Calculated properties

Crystal; Symmetry; Case; Method; Result
Ge2(CN2)3; R-3c; -; hybrid DFT (HSE06); energy of formation 0.26 eV/atom
Hg4CdSe5; I-4m2; -; r2SCAN+rVV10; "shear modulus 13 GPa; Young's modulus 35 GPa"
GeSi2O6; Pbcn; -; DFT (r2SCAN); "density 3.87 g/cm³; energy above competing phases 88 meV/atom; cohesive energy 5.86 eV/atom"
K2ZnO2; Ibam; -; r2SCAN+rVV10, harmonic; "lowest optical phonon at Γ (negative if imaginary) by r2SCAN 61 cm⁻¹; highest phonon at Γ without the LO shift by r2SCAN 503 cm⁻¹; lowest phonon among the waves that double the cell (negative if imaginary) by r2SCAN 26 cm⁻¹; most imaginary phonon (negative, or 0 if there is none) by r2SCAN 0 cm⁻¹; top of the phonon spectrum by r2SCAN 514 cm⁻¹; mean phonon frequency by r2SCAN 226 cm⁻¹"
W3TeSe5; Cmc2_1; -; r2SCAN+rVV10; energy above competing phases 15 meV/atom
Cs2Sn2O3; I2_13; -; hybrid DFT (HSE06); calculated band gap 2.14 eV
TiV3Ni12; P4/mmm; -; DFT (r2SCAN); volume 11.0 Å³/atom
Cr4Nb9S16; C2; (10-1) face; DFT (r2SCAN); surface energy 0.99 J/m2
Bi3NbV2O12; P-4; -; DFT (r2SCAN); "density 7.03 g/cm³; cohesive energy 5.31 eV/atom"
La6YBiO12; R-3; -; G0W0 from r2SCAN; calculated band gap by G0W0 4.74 eV
Sr5(AsO4)3F apatite; -; -; DFT (r2SCAN); bulk modulus 76 GPa
NaSc36As32Te8; P3m1; -; r2SCAN+rVV10; "density 4.88 g/cm³; energy above competing phases 31 meV/atom; cohesive energy 5.04 eV/atom; states at Fermi level 0.16 per eV per atom"